DFT results

Crystal	Symmetry	Method	K_0 [GPa]
Al2 Cr1 Cu3	Cmmm	SevenNet-0 (machine-learned potential)	132